[LDA] MoTi in C2/m, no. 12, +2.25% axial strain along [001] at fixed cross-section: computed E_gap = 0.00 eV
[PBE+D3(BJ)] W₂Sn₂S₇Se in Pm, no. 6: mean bond length between the W site and its 6 nearest neighbours = 2.428 Å
[r2SCAN] Sb₂Se₂Te, 2D sheet, uniaxial strain ε_yy = +2.25%, y in-plane and ⊥ shortest lattice vector: computed E_gap = 0.85 eV
[GFN1-xTB (tight binding)] AlGaP₂ in R3m, no. 160, +1.2% isotropic strain within the (0001) plane: E_strained − E_unstrained = 2.936 meV atom⁻¹, mean in-plane stress (negative in compression) = 1.758 GPa
[rev-vdW-DF2] LiZnSb (lithium zinc antimonide) in P4/nmm, no. 129, +1.5% biaxial strain in (100), no Poisson relaxation (remark: doubtful): electronic density of states near the Fermi level (within about 0.2 eV) = 0.084 states/eV per atom
[PBEsol] TiVCN in P4/mmm, no. 123: E_form = -1.12 eV/atom
[LDA] W3VSe8 in P3m1: electronic density of states near the Fermi level (within about 0.4 eV) = 0.235 states/eV per atom, spin polarisation in the vicinity of the Fermi level = -6.94 %, maximum spin magnetic moment on a single atom = 0.335 μB
[LDA] MoWS₄ in P-3m1, no. 164 (remark: doubtful: it includes the strain energy of another functional's geometry): E_form = -1.05 eV/atom
[PBEsol] rutile-type tungsten dioxide (remark: doubtful): electronic density of states near the Fermi level (within about 0.2 eV) = 0.266 states/eV per atom
[WC] Zn₃PBi in Pmm2, no. 25, +0.8% isotropic strain within the (001) plane: volume per atom = 21.9 A^3/atom
[PBEsol] Nb₄CP₃ in Pmmm, no. 47, at 10 GPa: electronic density of states near the Fermi level (within about 0.2 eV) = 0.536 states/eV per atom
[PBEsol] PbSiGe₂ in Pmm2, no. 25, +2.25% shear, axes [100] and [001]: electronic density of states near the Fermi level (within about 0.2 eV) = 0.084 states/eV per atom, E_strained − E_unstrained = 1.605 meV atom⁻¹, shear stress component = 0.895 GPa